At the transition-state theory on optB88-vdW//r2SCAN+rVV10 level, the reaction Ru(EtCp)2 → Ru(EtCp)* + EtCp* (Ru(EtCp)2 = bis(ethylcyclopentadienyl)ruthenium) at a full inhibitor layer of butanal (bound by butanal → C4H7O* + ½ H2; 6.1 per nm²) on bare Co(0001) (1.47 nm² cell, gas at 10 Pa) (remark: not checked against measurements; a structure isn't fully relaxed; a surface atom is drawn up, over an unknown barrier; from a constrained structure, not a true saddle; the final products' energy is unknown; the top may be a constrained point on the way into the layer; with estimated vibrations) shows a log10 of the net rate per site in s⁻¹, ignoring competing reactions (150 °C) of -49.2, a log10 of the net rate per site in s⁻¹, ignoring competing reactions (250 °C) of -40.1 and a log10 of the net rate per site in s⁻¹, ignoring competing reactions (350 °C) of -33.8.

According to transition-state theory on rev-vdW-DF2//r2SCAN+rVV10, the reaction O-H* + RuO4 → O-RuO3(OH)* on hydroxylated (0001) surface of wurtzite ZnO with 5.6 bridging OH groups per nm² (supercell area 1.08 nm², p$_{gas}$ = 10 Pa) (remark: this method missed its lab check on sticking probabilities; a higher saddle may lie on the way; includes a rearrangement of the surface; the path was followed in a higher electronic state; the polar slab has an unscreened field) has a Arrhenius activation energy of the reaction from the adsorbed state (250 °C) of 0.28 eV, a log10 of the rate constant of the reaction from the adsorbed state in s⁻¹ (250 °C) of 10.0 and a log10 of the forward rate per site in s⁻¹, ignoring the reverse reaction (250 °C) of 4.2.

According to r2SCAN+rVV10, the reaction O-Hf(OMe)3* → O-HfH(OMe)2* + H2C=O (β-hydride elimination; following O-H* + Hf(OMe)4 → O-Hf(OMe)3* + MeOH; the grafted Hf is bonded to one O and one OH of the surface) on α-cristobalite SiO2(101) with 4.9 single silanols per nm² (1.63 nm² cell) (remark: the saddle may be that of another motion) has a zero-point correction to the activation barrier of -0.17 eV.

According to LAK on r2SCAN geometries, Si3Ge (P-4m2) with P on 2.08% of the Si sites (7.5×10²⁰ cm⁻³) (ordered alloy, periodic array of neutral dopants, site beside 4 Si, at the undoped r2SCAN lattice, site symmetry -42m, no spin-orbit coupling) (remark: the same calculation in HSE06 missed its lab check; another form is close in energy, and other methods may prefer it) has a theoretical change in the band gap on doping (between the host-like band edges) of 0.030 eV.

According to transition-state theory on optB88-vdW//r2SCAN+rVV10, the reaction [C2H3O2]* + HfCl4 → Cl* + [C2H3O2]HfCl3* at a full inhibitor layer of acetic acid (bound by AcOH + OH* → C2H3O2* + H2O; 6.7 per nm²), less one molecule per cell, on a-HfO$_{2}$ slab with 6.7 surface OH per nm² (supercell area 1.19 nm², p$_{gas}$ = 10 Pa) (remark: not checked against measurements; an unconfirmed saddle; in the adsorbed product the ligand only bridges to the surface; one patch of a glass that a learned potential made; the product can fall back, so it assumes a further step that takes 1 s; with estimated vibrations) has a log10 of the net rate per site in s⁻¹, ignoring competing reactions (150 °C) of -3.4, a log10 of the net rate per site in s⁻¹, ignoring competing reactions (250 °C) of -2.2 and a log10 of the net rate per site in s⁻¹, ignoring competing reactions (350 °C) of -2.6.

According to HISS + transition-state theory with a kT/h prefactor, trivalent Si center back-bonded to two Si atoms and one O atom near the Si(001)/SiO$_{2}$ interface (1.2 Å into the Si from interface 1, total charge 0, reaction: Si• + H2 → Si-H + H) (remark: one path at one site in one model; the released atom ends up bonded, not free; the same calculation in HSE06 missed its lab check) has a log10 of the zero-point-corrected forward rate per second (at 125 °C) of 3.3, a log10 of the zero-point-corrected forward rate per second (at 400 °C) of 7.4, a log10 of the zero-point-corrected reverse rate per second (at 125 °C) of -2.5 and a log10 of the zero-point-corrected reverse rate per second (at 400 °C) of 4.0.

According to transition-state theory on HSE06-D3(BJ)//r2SCAN+rVV10 with a CCSD(T) cluster correction, the reaction SiCl2(g) + H* → SiHCl2* (insertion in a surface bond) at a surface C atom on H-terminated 4H-SiC(000-1) (slab model with a 0.98 nm² lateral cell) (remark: not checked against measurements) has a log10 of the rate of crossing the barrier in s⁻¹ (from the gas at 1 Torr, per free site, 1100 °C) of -3.4, a log10 of the rate of crossing the barrier in s⁻¹ (from the gas at 1 Torr, per free site, 1350 °C) of -2.4, a log10 of the rate of crossing the barrier in s⁻¹ (from the gas at 1 Torr, per free site, 1600 °C) of -1.7, a log10 of the rate constant of crossing the barrier in s⁻¹ (from the adsorbed state, 1100 °C) of 5.3 and a log10 of the rate constant of crossing the barrier in s⁻¹ (from the adsorbed state, 1350 °C) of 6.4.

At the RPBE//r2SCAN+rVV10 level, Si(111):H with one H on every top-layer Si atom, after uptake of 3.5 HCl per nm² (periodic surface cell, 1.15 nm² in area) (remark: a rebuilt layer, which a real surface needn't reach; r2SCAN+rVV10 missed its lab check on level shifts) shows a shift of the vacuum level from the unmodified surface (against the potential deep in the slab) of 0.44 eV.

At the B2GP-PLYP-D3(BJ)//ωB97X-D3(BJ) level, gaseous SbBr2⁻ (triplet, anion of: antimony dibromide) (remark: a ground state's spin is unsure) shows an electronic energy of the singlet relative to the triplet of 0.03 eV.

At the HSE06+rVV10 on r2SCAN+rVV10 geometries level, one Co atom on free-standing monolayer h-BN with a divacancy (where it lands, in a periodic sheet of 70 atoms) shows a highest filled level relative to the vacuum (on the atom's side) of -6.12 eV and a lowest empty level relative to the vacuum (on the atom's side) of -3.29 eV.

According to harmonic transition-state theory on r2SCAN+rVV10//rev-vdW-DF2, surface decomposition of OSiO* to SiO* + O* on the Si termination of TiSi$_{2}$(111) in the C54 phase (remark: the same calculation in rev-vdW-DF2 missed its lab check on barriers; the surface itself rearranges; a lower minimum than the products' lies just after the saddle) has a log10 of the backward rate constant in s⁻¹ (300 °C, per site at unit coverages) of 8.6.

According to r2SCAN, Al$_{i}$ in wurtzite AlN (lowest formation energy configuration for each q) (remark: not checked against measurements) has a transition level above valence band (+3/+1) of 3.08 eV, a pressure coefficient of the transition level's height above the valence band (+3/+1) of 25 meV/GPa and a pressure coefficient of the transition level's depth below the conduction band (+3/+1) of 17 meV/GPa.

At the LAK with a full core hole on r2SCAN geometries level, an O atom (of a hydroxyl; neighbours Zn at 2.05 Å (which has 4 O), Zn at 2.06 Å (4 O), Zn at 2.08 Å (5 O); H at 0.985 Å; 0.98 Å from the defect) at interstitial H (charge +1; as a hydroxyl; nearest metals Zn at 2.5 Å, Zn at 2.5 Å, Zn at 2.6 Å, Zn at 2.6 Å and Zn at 2.6 Å) in amorphous In-Zn-O with In:Zn = 1:3 (1 eV broadening applied, energy calibrant: measured ZnO peak) (remark: not checked against measurements; a learned potential made the glass; includes a lasting rearrangement of the glass) shows a peak cross-section of the O K-edge absorption (1st of 2 peaks) of 1.47 Mb and a peak cross-section of the O K-edge absorption (2nd of 2 peaks) of 0.49 Mb.

According to r2SCAN+rVV10//rev-vdW-DF2, CO adsorbed on RhSi(011) (MnP type, b < a < c setting) with Si termination (remark: the same calculation in rev-vdW-DF2 missed its lab check on binding energies) has a harmonic free energy of adsorption at 10 Pa (200 °C) of -0.14 eV, a harmonic free energy of adsorption at 10 Pa (300 °C) of 0.09 eV and a harmonic free energy of adsorption at 10 Pa (400 °C) of 0.33 eV.

According to ωB97M-V//ωB97X-D3(BJ), the gas-phase dissociation TiH3Cl⁻ → TiH3 + Cl⁻ (remark: not checked against measurements) has a dissociation energy at 0 K of 2.85 eV.

According to LAK on r2SCAN geometries, F-43m GaAs with [S_As] = 1.4×10²¹ cm⁻³ (6.25% of As sites) (periodic neutral impurities, r2SCAN lattice of the undoped host, spin-orbit coupling neglected) (remark: the same calculation in HSE06 missed its lab check) has a rise of the absorption edge (undoped host with as many electrons in rigid bands) of 0.758 eV, an optical effective mass (undoped host with as many electrons in rigid bands) of 0.249 m_e and a unscreened plasma energy (undoped host with as many electrons in rigid bands) of 2.76 eV.

At the ωB97M-V/C-PCM//B3LYP-D4 level, the aqueous cleavage of the Si-N bond of Si(CH3)2(NH2)-NHSiH3 (a cluster model of SiCN) by acid hydrolysis with H3O⁺ (3 further explicit waters, etchant at 1 mol/L, associative path) (remark: this method missed its lab check; ωB97M-V's Si-N barriers are far below those from measured etch rates) shows a Gibbs energy barrier at 25 °C (largest rise from the reactants or any minimum reached first) of 54.4 kJ/mol and a log10 of the Eyring rate per bond in s⁻¹ (25 °C, 1 mol/L of etchant) of 3.3.

According to optB88-vdW//rev-vdW-DF2, the loss of one H atom from adsorbed CH$_{3}$C to the Al/Rh-terminated RhAl(110) surface, leaving CH$_{2}$C* and H* (remark: the same calculation in rev-vdW-DF2 missed its lab check) has an activation barrier from the adsorbed reactant of 0.64 eV.

At the r2SCAN+rVV10 level, the reaction Si-Si + HF → Si-F + H-Si of one molecule with one Si-Si bond in silicon-rich amorphous SiN:H network in which H makes up 13% of the atoms (Si$_{52}$N$_{56}$H$_{16}$ cell) (at one 2.34 Å bond picked as typical, with the attacked Si bonded to 3 N and 1 Si, and the leaving Si to 3 N and 1 Si at angles of 94°, 101° and 129° to the bond, before the molecule comes) (remark: the glass is a bond-switching model) shows a Bader charge of the attacked Si of 2.44 e and a Bader charge of the leaving Si of 2.29 e.

According to r2SCAN+rVV10, the reaction C2H2(g) → C2H2* (addition to dangling bonds; one C atom bonds to each site) at the two atoms of one dimer (bare Ge and bare Ge) on otherwise chlorine-terminated Si(001) 2x1 surface (slab model with a 2.36 nm² lateral cell) has a C-Ge distance at the transition state (a bond that the reaction forms, shorter of two) of 2.10 Å, a C-Ge distance at the transition state (a bond that the reaction forms, longer of two) of 2.97 Å and a lower bound on the transition state's imaginary frequency of 194 cm-1.

According to RPBE, Cr3Si-type SnMo$_{3}$ (remark: not checked against measurements) has an electron-phonon coupling constant λ of 0.473, a transport electron-phonon coupling constant λ_tr of 0.460 and a logarithmic average phonon energy ω_log of 19.2 meV.

According to binary-encounter-Bethe (BEB) theory on Hartree-Fock orbitals with an ωB97M-V threshold, gaseous ZrCp(NH2)3 (name: triamido(cyclopentadienyl)zirconium) (remark: not checked against measurements; Hartree-Fock's electronic state may differ from DFT's) has a peak total electron-impact ionization cross section of 22.7 Å² and an electron energy at the peak of the ionization cross section of 76 eV.

At the optB88-vdW//r2SCAN+rVV10 level, the reaction Hf(NMe2)4 → C8H23HfN4* + H* (by C-H scission; Hf(NMe2)4 = tetrakis(dimethylamido)hafnium) at a full inhibitor layer of HCOOH (bound by HCOOH → CHO2* + ½ H2; 7.6 per nm²) on bare Ru(0001) (1.57 nm² cell) (remark: not checked against measurements; the inhibitors move aside, over an unknown barrier) shows a transition-state energy (relative to the separated reactants) of 0.05 eV, an activation barrier (from the adsorbed state) of 1.16 eV, a shift of the transition-state energy by the inhibitor (inhibited less uninhibited surface, each at its best site) of 2.77 eV and a reaction energy (from the separated reactants to the adsorbed products) of -0.81 eV.

According to rev-vdW-DF2, Ni(PF$_{3}$)$_{4}$ adsorbed on the Al/Ni-terminated NiAl(110) surface has a zero-point energy change on adsorption of 0.01 eV, a net Bader charge on the adsorbate of -0.12 e, a work function change on adsorption (one adsorbate per 1.64 nm²) of -0.06 eV and a highest harmonic wavenumber of the adsorbate of 896 cm-1.

According to rev-vdW-DF2, the reaction C6H6* → CHCHCHCHCHCH* on W(110) (remark: not checked against measurements) has a reaction energy (each species adsorbed separately) of -0.45 eV.

According to optB86b-vdW on r2SCAN geometries, Fe$_{i}$ diffusion in NiSi (Pnma, No. 62) (b is the shortest and c the longest lattice vector) (remark: not checked against measurements) has a migration barrier (along [010]) of 2.54 eV, a migration barrier (within the (100) plane) of 2.68 eV, a migration barrier (in all three dimensions) of 3.28 eV, a solution energy at the highest saddle (against bulk Fe) of 3.24 eV, an energy of the true interstitial above the lowest form, where it takes a host atom's site of 0.88 eV and a migration barrier as a true interstitial, never resting on a host atom's site of 2.41 eV.

At the r2SCAN on r2SCAN+rVV10 geometries level, reacted Cl2 (split into 2 × Cl (on Co and Si)) on uncovered (111) face of CoSi$_{2}$ with a terminal silicon–cobalt–silicon trilayer (0.91 nm⁻² coverage) (remark: other products may be lower) shows a work function with the adsorbate of 5.13 eV.

At the transition-state theory on ωB97M-V//PBE0-D3(BJ) level, the gas-phase reaction BH2(NMe2) → BH + HNMe2 (remark: not checked against measurements; the saddle lies below the separated products; the program warned about an electronic state) shows a log10 of the high-pressure rate constant in s⁻¹ (200 °C) of -38.3, a log10 of the high-pressure rate constant in s⁻¹ (300 °C) of -28.5 and a log10 of the high-pressure rate constant in s⁻¹ (400 °C) of -21.6.

At the r2SCAN+rVV10 on rescaled rev-vdW-DF2 geometries level, substitutional C at a top-layer Si site of the Si-terminated ZrSi$_{2}$(021) surface (axes c < a < b) (remark: the same calculation in rev-vdW-DF2 missed its lab check on pure metals) shows a substitution energy (C taken from gaseous CH4 minus 2 H2, Si returned to solid Si) of 2.36 eV and a segregation energy (from the like site 5.6 Å deep, negative if this site is favored) of -0.72 eV.

According to PBEsol on r2SCAN+rVV10 geometries, a free-standing (010) film of 8 cation layers cut from brookite (Pbca) TiO2 (indexed on a 9.2 × 5.4 × 5.1 Å cell, bare) (remark: not checked against measurements) has a surface energy (mean of both faces) of 0.95 J/m2 and a magnitude of the difference between its faces' vacuum levels of 0.01 eV.

At the ωB97X-D3(BJ) level, gaseous AuCl(CNMe)⁺ (doublet, cation of: chloro(methyl isocyanide)gold) shows a zero-point energy of 1.310 eV and a highest harmonic wavenumber of 3199 cm-1.

At the PBEsol on HSE06 geometries level, a Si dangling bond (backed by three Si) (charge +1; 1.0 Å into the Si from the Si/SiO2 interface at the channel's lower face; nearest its centre are Si at 0.0 Å, Si at 2.3 Å and Si at 2.3 Å) in a stack of Si(001)-supported HfO$_{2}$/SiO$_{2}$ containing Al dopants (remark: atoms' shifts narrowly missed their lab check; one small model of the interface) shows an initial-state Si 2p binding-energy shift caused by the defect (mean over 2 atoms 4.0 Å from the defect's centre, the lower in value of 2 sorts there) of 0.18 eV, an initial-state Si 2p binding-energy shift caused by the defect (one atom 4.0 Å from the defect's centre, the higher in value of 2 sorts there) of 0.25 eV and an initial-state O 1s binding-energy shift caused by the defect (one atom 4.0 Å from the defect's centre) of 0.06 eV.